Simulation summary

Ti2Pt3Ni3 (Pmmm), -1% uniaxial strain along [010] / PET-OMat-S (machine-learned potential) / average volume per atom 14 Å³ per atom
MnTe4Ti (#12), -1.6% biaxial strain in the (100) plane / r²SCAN+rVV10 / average volume per atom 27 Å³ per atom
AlFS (#38) / rev-vdW-DF2 / average volume per atom 19 Å³ per atom
HfSSe7Sn3 (#8), +0.5% uniaxial strain along [010] / rVV10 / average volume per atom 27 Å³ per atom
Ag2F3 (#167), started as R-3 / GGA-PBEsol / average volume per atom 14 Å³ per atom
Co2Ga5Sr (#71) / HSE / average volume per atom 17 Å³ per atom
Co2Dy6Sn (#71) / GGA-PBE / average volume per atom 25 Å³ per atom
GaPtV (#194) / GGA-PBEsol (remark: not the ground state; doubtful) / average volume per atom 14 Å³ per atom
As5In7Sb2 (#160) / GGA-PBEsol / average volume per atom 30 Å³ per atom
YGaBr6 (Fm-3m) / DFT-LDA / average volume per atom 35 Å³ per atom
GaBN2 (R3m) / GGA-PBEsol / average volume per atom 9 Å³ per atom
Al2CSc4SiZr2 (#139), -3.6% uniaxial strain along [100] / PET-OMat-S (machine-learned potential) / average volume per atom 21 Å³ per atom